Simulation summary

crystal & symmetry & method & remark & formation enthalpy [eV atom⁻¹] & expt. \\
\hline
Mg$_2$AuIn & Fm-3m, #225 & hybrid DFT (HSE06) & doubtful: it includes the strain energy of another functional's geometry & -0.3 & - \\
ZnAl3 & P-6m2 & DFT (LDA) & - & 0.0 & - \\
Zr$_2$NbSb & Ama2, #40 & TM & doubtful: it includes the strain energy of another functional's geometry & -0.4 & - \\
VCl$_3$ & R-3c, #167 & AM05 & doubtful: it includes the strain energy of another functional's geometry & -1.1 & VCl3 (R-3): formation enthalpy = -580.7 kJ/mol (298 K) \\
ordered SnS$_{0.4}$Se$_{0.6}$ & I4/mmm, #139 & hybrid DFT (HSE06) & - & -0.4 & - \\
ordered MoS$_{1.75}$Te$_{0.25}$ & R3m, #160 & DFT (LDA) & - & -0.8 & - \\
CdSiTeO$_6$ & P312, #149 & BEEF-vdW & - & -1.6 & - \\
BaSr$_2$In$_3$Sn$_3$H$_3$ & R3, #146 & hybrid DFT (HSE06) & - & -0.5 & - \\